Simulation summary

LaMnPd (Imma), on the lattice of LaMnCo; DFT (PBE); mean distance to the nearest neighbour 2.736 Å; mean distance from the Pd site to its 12 nearest neighbours 2.873 Å
Sn5SiGe6 (#157), +3% shear strain between [1-100] and [11-20]; r2SCAN meta-GGA; mean distance to the nearest neighbour 2.541 Å; shortest distance from Ge to its first shell of neighbours 2.413 Å; longest distance from Ge to its first shell of neighbours 2.692 Å
FeCoNi intermetallic (#44), on the lattice of FeCoPt; DFT (PBEsol); mean distance to the nearest neighbour 2.570 Å; mean distance from the Ni site to its 12 nearest neighbours 2.605 Å
B2 cobalt aluminide, +2% biaxial strain in the (001) plane, other dimensions held; DFT (PBE); mean distance to the nearest neighbour 2.502 Å; shortest distance from Co to its first shell of neighbours 2.502 Å; longest distance from Co to its first shell of neighbours 2.502 Å
YHfN2 (P4/mmm), on the lattice of LaHfN2; DFT (PBEsol); mean distance to the nearest neighbour 2.436 Å; mean distance from the Y site to its 6 nearest neighbours 2.442 Å
Au2PTe3I2 (#6), +2% biaxial strain in the (001) plane, other dimensions held; DFT (PBE); mean distance to the nearest neighbour 2.834 Å; shortest distance from Te to its first shell of neighbours 2.543 Å; longest distance from Te to its first shell of neighbours 2.840 Å
α-silicon nitride, +1% biaxial strain in the (11-20) plane, other dimensions held; DFT (PBEsol); mean distance to the nearest neighbour 1.742 Å; shortest distance from N to its first shell of neighbours 1.737 Å; longest distance from N to its first shell of neighbours 1.765 Å
Mg2Hg3Zn3S8 (magnesium mercury zinc sulfide) (#156), +2% biaxial strain in the (0001) plane, other dimensions held; DFT (PBE); mean distance to the nearest neighbour 2.467 Å; shortest distance from Zn to its first shell of neighbours 2.367 Å; longest distance from Zn to its first shell of neighbours 2.480 Å
rhombohedral bismuth (#166), +4.5% shear strain between [1-100] and [0001]; DFT-LDA; mean distance to the nearest neighbour 3.025 Å; shortest distance from Bi to its first shell of neighbours 3.025 Å; longest distance from Bi to its first shell of neighbours 3.578 Å
PbSi3C3Sn (#156), +4.5% shear strain between [1-100] and [0001]; rVV10; mean distance to the nearest neighbour 2.081 Å; shortest distance from C to its first shell of neighbours 1.914 Å; longest distance from C to its first shell of neighbours 1.934 Å
Hf4NbN5 (hafnium niobium nitride) (#166), on the lattice of Ti4NbN5; DFT (PBEsol); mean distance to the nearest neighbour 2.117 Å; mean distance from the Hf site to its 6 nearest neighbours 2.124 Å
WC-type tantalum arsenide, +3% biaxial strain in the (0001) plane, other dimensions held; DFT (PBE); mean distance to the nearest neighbour 2.677 Å; shortest distance from Ta to its first shell of neighbours 2.677 Å; longest distance from Ta to its first shell of neighbours 2.677 Å
BiSb3S3Te3, 2D form, +1.5% biaxial strain in its plane; DFT (PBE); mean distance to the nearest neighbour 2.836 Å; height between the outermost atoms 7.059 Å; shortest distance from Bi to its first shell of neighbours 2.870 Å; longest distance from Bi to its first shell of neighbours 3.138 Å
Sc2AlN3 (scandium aluminum nitride) (#164), +1.6% uniaxial strain along [0001], other dimensions held; DFT (PBEsol); mean distance to the nearest neighbour 2.166 Å; shortest distance from Al to its first shell of neighbours 2.114 Å; longest distance from Al to its first shell of neighbours 2.114 Å
PbGeAs2 (R3m), on the lattice of PbSiAs2; r2SCAN+D3(BJ); mean distance to the nearest neighbour 2.493 Å; mean distance from the Ge site to its 4 nearest neighbours 2.464 Å
Li2BiNbS6 (R3), on the lattice of Li2TaNbS6; DFT (PBE); mean distance to the nearest neighbour 2.409 Å; mean distance from the Bi site to its 6 nearest neighbours 2.713 Å
Ge3SiO8 (#148), -3% biaxial strain in the (10-10) plane, other dimensions held; r2SCAN meta-GGA; mean distance to the nearest neighbour 1.810 Å; shortest distance from Ge to its first shell of neighbours 1.841 Å; longest distance from Ge to its first shell of neighbours 1.927 Å
LaScSi2O7 (#5), on the lattice of LuScSi2O7; DFT (PBE); mean distance to the nearest neighbour 1.722 Å; mean distance from the La site to its 6 nearest neighbours 2.390 Å
YScIn2N4 (yttrium scandium indium nitride) (#10), +1% uniaxial strain along [100], other dimensions held; DFT (PBEsol); mean distance to the nearest neighbour 2.308 Å; shortest distance from Y to its first shell of neighbours 2.342 Å; longest distance from Y to its first shell of neighbours 2.353 Å
Hf5ZrN6 (hafnium zirconium nitride) (#10), +3.38% shear strain between [010] and [001]; DFT (PBEsol); mean distance to the nearest neighbour 2.213 Å; shortest distance from Hf to its first shell of neighbours 2.191 Å; longest distance from Hf to its first shell of neighbours 2.286 Å
NiW intermetallic (#123), +1.2% shear strain between [100] and [001]; DFT (PBEsol); mean distance to the nearest neighbour 2.618 Å; shortest distance from Ni to its first shell of neighbours 2.618 Å; longest distance from Ni to its first shell of neighbours 2.650 Å
Ag2Cu2Al (R3m), +3.6% uniaxial strain along [0001], other dimensions held; DFT (PBEsol); mean distance to the nearest neighbour 2.639 Å; shortest distance from Al to its first shell of neighbours 2.588 Å; longest distance from Al to its first shell of neighbours 2.841 Å
ZrWMo4N6 (zirconium tungsten molybdenum nitride) (#156), +3% uniaxial strain along [1-100], other dimensions held; r2SCAN meta-GGA; mean distance to the nearest neighbour 2.192 Å; shortest distance from N to its first shell of neighbours 2.171 Å; longest distance from N to its first shell of neighbours 2.326 Å
Pb2HfNbO6 (lead hafnium niobium oxide) (#123), +2.4% biaxial strain in the (110) plane, other dimensions held; DFT (PBEsol); mean distance to the nearest neighbour 2.218 Å; shortest distance from Hf to its first shell of neighbours 2.075 Å; longest distance from Hf to its first shell of neighbours 2.117 Å